Simulation summary

r2SCAN+U+rVV10 gives FeRbBr3 (C2/c) an n-type DOS effective mass of 5.1 m_e, an effective conduction band density of states (300 K) of 2.9e+20 per cm³, an energy separation to the next conduction band of the same spin of 0.00 eV, a hole eff. mass of 38 m_e, a DOS effective mass m*_DOS (holes) of 18 m_e and a Nv at 300 K of 2e+21 per cm³.